DFT results

Q: What does r2SCAN+rVV10 give for La6GeSb2S3 [C2/m]?
A: The NN La–S separation is 2.99 Å, the NN La–Ge separation is 3.05 Å and the NN La–Sb separation is 3.16 Å.

Q: What does r2SCAN shifted to the HSE06 gap give for K2WO3S [C2/m]?
A: The direct-transition absorption onset at α = 1 × 10⁴ cm⁻¹ is 4.81 eV, the computed absorption onset relative to the band gap is 0.18 eV, the direct-transition absorption onset at α = 10 × 10⁴ cm⁻¹ is 4.98 eV, the direct contribution to the absorption coefficient at 589 nm is 0.00 per μm and the η_max of an ideal 0.5 μm thick solar cell (direct transitions only) is 0.0 %.

Q: What does r2SCAN+rVV10 give for C10H21Br2N3 [P21]?
A: The volume is 9.7 A^3/atom.

Q: What does DFT-r2SCAN give for Ti4InN [Cmcm]?
A: The main component V_zz of the EFG tensor at In is -3.04 ×10²¹ V/m², the EFG asymmetry parameter η at the In site is 0.43, the In quadrupolar coupling magnitude is 56.8 MHz, the highest ν_NQR(In) is 9.33 MHz, the main component V_zz of the EFG tensor at N is 2.05 ×10²¹ V/m² and the EFG asymmetry parameter η at the N site is 0.06.